compound; system; method; remark; C_Q(⁷¹Ga) [MHz]; electric-field-gradient (EFG) asymmetry η
non-crystalline InGaZnO4; "Ga atom (bonded to 4 O; 3.26 Å from the defect) at an O vacancy holding two H (charge 0; as two H on metals; the missing O was bonded to 2 In and 1 Zn; nearest metals In at 2.0 Å, In at 2.4 Å, Zn at 3.2 Å, Ga at 3.3 Å and Ga at 3.6 Å)"; DFT-r2SCAN; "such values missed their lab check; a learned potential made the glass"; 24.9; 0.71